Simulation summary

diamond cubic elemental silicon, Bi–Au defect pair ($\mathrm{Bi_{Si}}$–$\mathrm{Au_{Si}}$), charge -1, spin 1/2, about C1 symmetry, nucleus: Si with 3 Si at 2.32 to 2.36 Å and 1 Au at 2.38 Å, with the most spin; r2SCAN on HSE06 geometries; Voronoi atomic spin population ρ: 0.197 electrons
zinc-blende gallium(III) arsenide (F-43m), Hf substitutional on Ga, charge 0, spin 1/2, about D2 symmetry, nucleus: Ga with 4 As at 2.44 to 2.46 Å, 4.07 Å from the atom with the most spin, mean of 4 alike; HSE06 hybrid DFT; Voronoi atomic spin population ρ: 0.021 electrons; PAW-sphere s spin population of the atom: 0.013 electrons; PAW-sphere p spin population of the atom: 0.009 electrons
β-trisilicon tetranitride, Ti–Al defect pair ($\mathrm{Ti_{Si}}$–$\mathrm{Al_{Si}}$), charge 0, spin 1/2, about C1 symmetry, nucleus: Si with 4 N at 1.72 to 1.77 Å, 1.77 Å from the atom with the most spin, the lower in isotropic coupling's size of 2 such; r2SCAN on HSE06 geometries; Voronoi atomic spin population ρ: -0.001 electrons
tetragonal rutile stannic oxide, Rh substitutional on Sn, charge +1, spin 1, about D2h symmetry, nucleus: Sn with 6 O at 2.06 to 2.08 Å, 5.87 Å from the atom with the most spin, mean of 4 alike; PBEsol on HSE06 geometries; Voronoi atomic spin population ρ: 0.000 electrons
monoclinic ZrO2 (P21/c), Mn on Zr's site, charge -1, spin 2, about C1 symmetry, nucleus: Mn with 6 O at 1.89 to 2.28 Å, part of the defect and with the most spin; PBEsol on HSE06 geometries; Voronoi atomic spin population ρ: 3.671 electrons
zirconium orthosilicate (ZrSiO$_4$) (I4$_1$/amd), Y–F defect pair ($\mathrm{Y_{Zr}}$–$\mathrm{F_{O}}$), charge +1, spin 1/2, about C1 symmetry, nucleus: Si with 4 O at 1.60 to 1.67 Å, 1.67 Å from the atom with the most spin; r2SCAN on HSE06 geometries; Voronoi atomic spin population ρ: -0.010 electrons
3C-carborundum, Au substitutional on Si, 3C polytype, charge +2, spin 1/2, about C3v symmetry, nucleus: Si with 4 C at 1.88 to 1.89 Å, 3.43 Å from the atom with the most spin, mean of 3 alike; r2SCAN on HSE06 geometries; Voronoi atomic spin population ρ: -0.001 electrons
monoclinic hafnium dioxide, Y–Lu defect pair ($\mathrm{Y_{Hf}}$–$\mathrm{Lu_{Hf}}$), charge -1, spin 1/2, about C1 symmetry, nucleus: Hf with 7 O at 2.05 to 2.21 Å, 2.1 Å from the atom with the most spin; DD-PBE0 on HSE06 geometries (remark: this charge is never the stable one); Voronoi atomic spin population ρ: -0.016 electrons
zinc-blende Si$_{0.5}$Ge$_{0.5}$, Cd substitutional on Si, an ordered alloy, charge 0, spin 1, about C3v symmetry, nucleus: Si with 4 Ge at 2.40 Å, 5.96 Å from the atom with the most spin, mean of 6 alike; DD-PBE0 on HSE06 geometries (remark: the ground state is unsure; probably depends on the cell's size); Voronoi atomic spin population ρ: 0.017 electrons
beta-gallia (C2/m), N–Mg defect pair ($\mathrm{N_{O}}$–$\mathrm{Mg_{Ga}}$), charge +3, spin 1/2, on the O site with 3 Ga at a mean 1.91 Å and the Ga site with 6 O at a mean 2.00 Å, about C1 symmetry, nucleus: Mg with 5 O at 1.93 to 2.17 Å, part of the defect, 2.62 Å from the atom with the most spin; DD-PBE0 on HSE06 geometries; Voronoi atomic spin population ρ: 0.005 electrons
hafnon (hafnium orthosilicate), Si–Si defect pair ($\mathrm{Si_{Hf}}$–$\mathrm{Si_{Hf}}$), charge +1, spin 1/2, about C1 symmetry, nucleus: Hf with 8 O at 2.11 to 2.28 Å, 4.55 Å from the atom with the most spin; r2SCAN on HSE06 geometries; Voronoi atomic spin population ρ: -0.001 electrons
wurtzite AlN (P63mc), Mg on Al's site next to a vacancy of Al, charge -1, spin 3/2, about Cs symmetry, nucleus: Mg with 4 N at 2.00 to 2.03 Å, part of the defect, 2.02 Å from the atom with the most spin; r2SCAN on HSE06 geometries; Voronoi atomic spin population ρ: 0.002 electrons
α-aluminium oxide (R-3c), Mg–C defect pair ($\mathrm{Mg_{Al}}$–$\mathrm{C_{O}}$), charge -1, spin 1, about C1 symmetry, nucleus: C with 3 Al at 1.90 to 2.07 Å and 1 Mg at 2.20 Å, part of the defect and with the most spin; r2SCAN on HSE06 geometries; Voronoi atomic spin population ρ: 1.476 electrons
germanium-I, substitutional Pt, at the measured lattice, charge +1, spin 1/2, about C3v symmetry, nucleus: Ge with 1 Pt at 2.41 Å and 3 Ge at 2.46 Å, 2.41 Å from the atom with the most spin; DD-PBE0 on HSE06 geometries (remark: sensitive to the k-mesh); Voronoi atomic spin population ρ: 0.173 electrons
zinc-blende gallium(III) phosphide (F-43m), vacancy–Mg defect pair ($\mathrm{Va_{P}}$–$\mathrm{Mg_{Ga}}$), charge -3, spin 1/2, about Cs symmetry, nucleus: P with 4 Ga at 2.33 to 2.43 Å, 2.43 Å from the atom with the most spin, mean of 2 alike; DD-PBE0 on HSE06 geometries; Voronoi atomic spin population ρ: 0.029 electrons
HfZrO4 (Pc), Ta on Hf's site next to Y on Zr's site, polar orthorhombic phase, Hf and Zr in alternate (001) planes, charge +1, spin 1/2, about C1 symmetry, nucleus: Hf with 7 O at 2.05 to 2.21 Å, 2.16 Å from the atom with the most spin; HSE06 hybrid DFT (remark: a lower, rearranged state exists); Voronoi atomic spin population ρ: -0.018 electrons; PAW-sphere s spin population of the atom: -0.001 electrons; PAW-sphere p spin population of the atom: -0.001 electrons; d-projected spin magnetization within the atom's PAW sphere: -0.018 electrons
A-type lanthanum(III) oxide, Ni substitutional on La, charge -2, spin 1/2, about C1 symmetry, nucleus: Ni with 3 O at 1.94 to 2.10 Å and 2 La at 3.00 to 3.02 Å, part of the defect and with the most spin; r2SCAN on HSE06 geometries; Voronoi atomic spin population ρ: 0.944 electrons
wurtzite gallium(III) nitride (P6$_3$mc), F–As defect pair ($\mathrm{F_{N}}$–$\mathrm{As_{N}}$), charge +1, spin 1/2, about C1 symmetry, nucleus: F with 3 Ga at 1.99 to 2.29 Å, part of the defect, 2.54 Å from the atom with the most spin; PBEsol on HSE06 geometries (remark: this charge is never the stable one); Voronoi atomic spin population ρ: 0.097 electrons
α-quartz SiO2 (P3221), Ga on Si's site next to interstitial K, charge +1, spin 1/2, about C1 symmetry, nucleus: Si with 4 O at 1.59 to 1.69 Å, 1.69 Å from the atom with the most spin; r2SCAN on HSE06 geometries (remark: HSE06, which gave the structure, may spread the hole too far); Voronoi atomic spin population ρ: -0.010 electrons
magnesia (MgO) (Fm-3m), Sc–F defect pair ($\mathrm{Sc_{Mg}}$–$\mathrm{F_{O}}$), charge 0, spin 1, about Cs symmetry, nucleus: Sc with 5 O at 2.19 to 2.26 Å and 1 F at 2.34 Å, part of the defect and with the most spin; HSE06 hybrid DFT (remark: the ground state is unsure); Voronoi atomic spin population ρ: 0.938 electrons; PAW-sphere s spin population of the atom: 0.031 electrons; PAW-sphere p spin population of the atom: 0.027 electrons; d-projected spin magnetization within the atom's PAW sphere: 0.844 electrons
anatase titania, Y–N defect pair ($\mathrm{Y_{Ti}}$–$\mathrm{N_{O}}$), charge +1, spin 1/2, about Cs symmetry, nucleus: Y with 5 O at 2.12 to 2.26 Å and 1 N at 2.42 Å, part of the defect, 2.42 Å from the atom with the most spin; r2SCAN on HSE06 geometries; Voronoi atomic spin population ρ: 0.004 electrons